Q: What does DD-PBE0 on HSE06 geometries give for a substitutional F impurity at the C site in 4H-SiC (4H polytype, charge 0, spin 1/2, on the quasi-cubic site of C, about Cs symmetry, nucleus: Si with 4 C at 1.87 to 1.89 Å, 3.33 Å from the atom with the most spin) (remark: the isotropic part lacks core polarization)?
A: The isotropic ²⁹Si hyperfine parameter A_iso is -40.1 MHz and the anisotropic ²⁹Si hyperfine constant b (A∥ = a + 2b) is -3.57 MHz.

Q: What does HSE06 (partly with r2SCAN force constants) + T-matrix and Boltzmann transport give for H at an interstitial site in wurtzite GaN (defect charge +1, conc. 1E20 cm-3, w/o free-carrier scattering, directional avg.) (remark: the same calculation in r2SCAN missed its lab check on dopants that give free carriers; the defect's scattering is probably a little low; rough, as an atom is too loosely held to be harmonic)?
A: The phononic thermal conductivity k_ph at 200 K is 143 W/mK, the phononic thermal conductivity k_ph at 400 K is 79.6 W/mK and the phononic thermal conductivity k_ph at 600 K is 58.1 W/mK.

Task: estimate the rev-vdW-DF2 result for the reaction Ru(dmbd)(CO)2* → Ru(dmbd)(CO)* + CO* on Ru(0001) (dmbd: 2,3-dimethylbutadiene) (remark: this method missed its lab check).
Answer: activation energy (E_a) relative to the adsorbed reactant state 0.44 eV

Task: estimate the ωB97M-V//ωB97X-D3(BJ) result for the gas-phase dissociative electron attachment e⁻ + nBuOH → nBu + OH⁻ (parent molecule: 1-butanol) (remark: not checked against measurements).
Answer: thermochemical threshold E_th(0 K) 2.27 eV